DFT results

formula & case & theory & remark & integrated spin density in charge state 0 [μ_B] & N–Al bond length, the shortest bond of the N atom, in charge state 0 [Å] & IAO charge of the N atom, charge state 0 [e] & max. Hirshfeld spin per atom (N, q = 0) [μ_B] \\
\hline
three-Al-backed N dangling-bond trap near the Al$_2$O$_3$-on-Al$_{0.25}$Ga$_{0.75}$N(0001) interface & Al$_2$O$_3$/Al$_{0.25}$Ga$_{0.75}$N interface 2, nitrogen-polar (000$\bar{1}$) orientation of the Al$_{0.25}$Ga$_{0.75}$N, 1.3 Å into the Al$_{0.25}$Ga$_{0.75}$N & HSE06 & one site in one model & 1 & 1.903 & -0.73 & 0.73 \\